First-principles data

- hexagonal La2O3 in P-3m1, Cl on O's site, on the 1a site with 6 La + 6 O neighbours at a mean 2.94 Å: DD-RSH-CAM (remark: r2SCAN misplaces the host's 4f levels; a less sure level; may be too shallow; the host's gap may be too wide; this method missed its lab check) (+/0) thermodynamic transition level above the valence band edge 5.55 eV, (+/0) thermodynamic transition level below the conduction band edge 0.73 eV
- 6.25 cat.% Gd + 3.12 cat.% Ce co-doped tetragonal HfO2 (P42/nmc) with compensating O vacancies on 1.56% of O sites, unstressed, disorder represented by a single Hf29Gd2CeO63 quasirandom cell: HSE06 hybrid DFT (remark: not checked against measurements; the tetragonal cell is distorted, and is tetragonal only on average; the cell is held, and may deform if free) ⟨ε∞⟩ 4.43
- H-loss step CH3O* → HCHO* + H* on the ScSi(010) slab (Sc/Si-terminated, bulk cell edges c < a < b): rev-vdW-DF2 (remark: this method missed its lab check) activation energy from the adsorbed reactant 1.22 eV
- amorphous oxide of In and Ga in the atomic ratio 3:1, O atom (of those within 4 Å) whose 1s level changes most at an O vacancy holding one H (charge +1): HSE06 ΔSCF on r²SCAN geometries (remark: not checked against measurements; a learned potential made the glass; some sites include a lasting rearrangement of the glass) intersite spread in the chemical shift of the O 1s photoelectron binding energy (1σ, 12 sites) 0.33 eV